Simulation summary

At the HSE06-D3(BJ)//r2SCAN+rVV10 level, the reaction Si-H* + SiH3(NiPr2) → Si-SiH3* + HNiPr2 (ligand exchange on a hydrogen-ended surface) on H-covered Si(100)-(2×1) at 1 ML (one H per dimer atom) (surface cell area 1.18 nm²) (remark: not checked against measurements) shows an energy of adsorption before reaction, with negative values for bound states of -0.56 eV, a reaction energy ΔE, separated reactants → separated products of -0.19 eV, an energy of the adsorbed products relative to the separated reactants, before desorption of -0.53 eV and a product desorption energy of 0.34 eV.